Simulation summary

Crystal & Case & Functional & Remark & 0 K bond dissociation energy [eV] \\
\hline
gas-phase dissociation BH3(SMe2) → BH3 + Me2S & - & r2SCAN-D4//ωB97X-D3(BJ) & not checked against measurements & 1.22 \\
reaction SiH$_{2}$(AsH$_{3}$)(g) → SiH$_{2}$(g) + AsH$_{3}$(g) & - & ωB97M-V//ωB97X-D3(BJ) & not checked against measurements & 0.72 \\
the gas-phase dissociation Ru(C6H6)(cod) → Ru(C6H6) + cod & cod: 1,5-cyclooctadiene & ωB97M-V//ωB97X-D3(BJ) & not checked against measurements & 3.49 \\
the gas-phase dissociation SnH2(NH3) → SnH2 + NH3 & - & B2GP-PLYP-D3(BJ)//ωB97X-D3(BJ) & not checked against measurements & 0.81 \\
the gas-phase dissociation WSF3 → WF3 + S & - & CCSD(T)//ωB97X-D3(BJ) & not checked against measurements; some of this molecule's thresholds have a large triples correction; a ground state's spin is unsure & 4.91 \\
gas-phase dissociation CH2SiMe3 → CH3Si(CH2)CH3 + CH3 & parent molecule: trimethylsilylmethyl radical & PBE0-D3(BJ)//ωB97X-D3(BJ) & not checked against measurements & 2.36 \\
reaction ReO$_{3}$(g) → ReO$_{2}$(g) + O(g) & - & PBE0-D3(BJ)//ωB97X-D3(BJ) & not checked against measurements & 6.38 \\
gas-phase dissociation MoCpH(CO) → MoH(CO) + Cp & - & B2GP-PLYP-D3(BJ)//ωB97X-D3(BJ) & not checked against measurements & 4.45 \\
gas-phase dissociation InCl2(NHtBu) → InCl2 + NHtBu & - & PBE0-D3(BJ)//ωB97X-D3(BJ) & not checked against measurements & 2.58 \\
gas-phase dissociation Ru(Me-amd)(CO)2 → Ru(Me-amd)(CO) + CO & Me-amd: N,N'-dimethylacetamidinato & r2SCAN-D4//ωB97X-D3(BJ) & not checked against measurements & 2.61 \\
reaction WCl$_{6}$(g) → WCl$_{5}$(g) + Cl(g) & - & B2GP-PLYP-D3(BJ)//ωB97X-D3(BJ) & not checked against measurements & 2.31 \\
the gas-phase dissociation MoF4(NH2) → MoF4 + NH2 & - & r2SCAN-D4//ωB97X-D3(BJ) & not checked against measurements & 3.14 \\